First-principles data

P1 Pd1 Y1 (F$\bar{4}$3m, cubic) was studied in EV93, where its birefringence n$_∥$ − n$_⊥$ relative to the optic axis equals 0.000.
CuHg2InSe4 (I-4) was studied in HISS, where its calculated band gap equals 0.7 eV.
Ge1 Pb4 Sn3 (Amm2, orthorhombic) (-0.8% (010) biaxial strain) was studied in PET-MAD-S 1.6 (machine-learned potential) (remark: without LO-TO splitting), where its highest phonon wavenumber at q = 0 (without LO–TO splitting) equals 202 1/cm.
Within r2SCAN meta-GGA, cubic InN is found to have a VRH shear modulus G of 55.28 GPa, a Hill-averaged Young's modulus of 146.5 GPa, a c$_{11}$ of 178.6 GPa, a c$_{12}$ of 120.0 GPa, a c$_{44}$ of 84.40 GPa and a max. Γ phonon freq. (computed cell) of 573.0 1/cm.
HfTa3C2As2 (P3m1) was studied in vdW-DF3-opt1, where its calculated band gap equals 0.0 eV.
Within HSE06 hybrid DFT, K2 O4 Rb1 Re1 (I$\bar{4}$, tetragonal) (remark: without LO-TO splitting) is found to have a highest phonon wavenumber at q = 0 (without LO–TO splitting) of 881 1/cm.
Cu2ZnSnSe3S (Cm) was studied in PET-OMat-S (machine-learned potential) (remark: without LO-TO splitting), where its highest phonon wavenumber at q = 0 (without LO–TO splitting) equals 288 1/cm.
ReRh2 (Cmcm) (+2% biaxial strain in the (010) plane) was studied in r2SCAN meta-GGA, where its density of states within about 0.2 eV of the Fermi energy equals 0.638 states/eV per atom, its energy relative to the unstrained structure equals 21.90 meV/atom and its direction-averaged in-plane stress σ$_{ip}$ (positive for tension) equals 12.11 GPa.